compound; case; theory; remark; result
a-SiCN:H with 39 at.% H (modeled as Si36N22C28H54); reaction Si-C + H2O → Si-OH + H-C of one molecule with one Si-C bond, reactant complex at a single typical site: bond length 1.89 Å, Si under attack with 3 N and 1 C neighbors, departing C with 2 H and 2 Si neighbors at 107°, 110° and 115° to the bond; r²SCAN+rVV10; the glass is a bond-switching model; "Bader charge of the attacked Si 3.00 e; Bader charge of the leaving C -1.45 e; Bader charge of the molecule's O -1.27 e; Bader charge of the transferred H 0.61 e"
Si40C44H60 model of a-SiC:H at 42 at% H; reaction Si-H + H2O → Si-OH + H2 of one molecule with one Si-H bond, at one 1.48 Å bond picked as typical, with the attacked Si bonded to H at 1.48, C at 1.85, C at 1.87 and C at 1.89 Å, and the leaving H to 1 Si, in the product; r²SCAN+rVV10; the glass is a bond-switching model; "Bader charge of the attacked Si 2.92 e; Bader charge of the molecule's O -1.46 e"
organosilicate glass (SiCOH) with two methyl groups to three Si (modelled as Si27C18O45H54); reaction Si-CH3 + H2 → Si-H + CH4 of one molecule with one Si-CH3 bond, at one 1.83 Å bond picked for a low transition state, with the attacked Si bonded to 3 O and 1 C, and the leaving C to 3 H and 1 Si at angles of 110°, 111° and 113° to the bond, before the molecule comes; r²SCAN+rVV10; the glass is a bond-switching model; "Bader charge of the attacked Si 3.15 e; Bader charge of the leaving C -0.80 e"
amorphous Al2SiO5; reaction Si-O + H2O → Si-OH + H-O of one molecule with one Si-O bond, at one 1.57 Å bond picked for a low transition state, with the attacked Si bonded to 4 O, and the leaving O to 1 Si and 1 Al at an angle of 147° to the bond, at the transition state; r²SCAN+rVV10; "a learned potential made the glass; other bonds change too; the attacked bond doesn't fully break"; "Bader charge of the attacked Si 3.23 e; Bader charge of the leaving O -1.53 e; Bader charge of the molecule's O -1.42 e; Bader charge of the transferred H 0.68 e"
hydrogenated amorphous silicon carbonitride (SiCN:H) with 21% H (modelled as Si46N32C26H28); reaction Si-H + H2O → Si-OH + H2 of one molecule with one Si-H bond, at one 1.49 Å bond picked for a low transition state, with the attacked Si bonded to 1 H, 1 N and 2 C, and the leaving H to 1 Si, in the product; r²SCAN+rVV10; the glass is a bond-switching model; "Bader charge of the attacked Si 2.80 e; Bader charge of the molecule's O -1.44 e"
a-Si:H with 10 at.% H (H12Si108 model); reaction Si-Si + H2O → Si-OH + H-Si of one molecule with one Si-Si bond, at one 2.43 Å bond picked for a low transition state and for a low product, with the attacked Si bonded to 4 Si, and the leaving Si to 4 Si at angles of 62°, 91° and 119° to the bond, with the molecule beside it, before it reacts; r²SCAN+rVV10; a learned potential made the glass; "Bader charge of the attacked Si -0.22 e; Bader charge of the leaving Si -0.06 e; Bader charge of the molecule's O -1.26 e; Bader charge of the transferred H 0.57 e"